Simulation summary

According to PET-OMat-S (machine-learned potential), Al₂NaP (space group #180) (remark: doubtful: it relaxed to a cell whose proportions differ from the given one's by over 8%) has a formation energy per atom of -0.1 eV/atom.

At the r²SCAN level, SeTeZn₂ (space group #6) shows a minimum first-shell distance around Te of 2.612 Å and a longest Te–X distance (X = first-shell neighbor) of 2.654 Å.

At the r²SCAN level, NbMnC (space group Pnc2) (+1.2% uniaxial strain along [001]) shows a density of states within about 0.4 eV of the Fermi energy of 0.471 states/eV per atom, a degree of spin polarisation around E_F of 6.07 % and a highest spin moment of any atom of 2.460 μB.

According to GGA-PBE, CaS (space group F-43m) has a static dielectric constant κ of 6. When CaS (Fm-3m) is measured, the static permittivity is 9.3.

At the rev-vdW-DF2 level, ReSeTe (space group #187) shows a volume of 23 Å^3/atom.

According to DFT-LDA, BaCaO₆Sn₂ (space group #123) has a unit-cell edge length a of 4.039 Å, a cell length c of 8.068 Å, a theoretical density of 6.445 g/cm^3, an average distance from each atom to its closest neighbor of 2.173 Å, a minimum first-shell distance around O of 1.982 Å and a longest O–X distance (X = first-shell neighbor) of 2.052 Å.

According to GGA-PBE, CoFe₃Pt₂ (space group #156) (remark: doubtful: it includes the strain energy of another functional's geometry) has a formation energy per atom of 0.1 eV/atom.

At the DFT-LDA level, As₃In₄P (space group #156) shows a bulk modulus of 62 GPa.

At the r²SCAN level, Si₃Sn (space group #156) shows a modulus of rigidity (Hill average) of 51.85 GPa, a Young's modulus (Voigt–Reuss–Hill average) of 126.9 GPa, a C11 of 151.5 GPa, a C12 of 43.12 GPa, a C13 of 28.99 GPa and a C33 of 185.2 GPa.

At the HSE06@PBE level, W4S7Se (space group P3m1) (at 0.5 GPa) shows a calculated bandgap of 1.2 eV.

At the r²SCAN level, AlCNb₂ (space group #166) shows a formation energy per atom of -0.5 eV/atom.

At the optB88-vdW level, C₂Hf₅N₃ (space group #166) ((0001) biaxial strain, ε = -1.2%) shows a density of states within about 0.2 eV of the Fermi energy of 0.229 states/eV per atom.